Computed values

Task: estimate the PBEsol result for Ca2Ge2PAs3 in C2 (remark: without LO-TO splitting).
Answer: highest optical phonon frequency at Γ 379 cm⁻¹

Q: What does PBEsol give for the Zr-V-W compound ZrVW₂ in P4/mmm?
A: The intrinsic resistivity at 300 K is 22 μΩ-cm.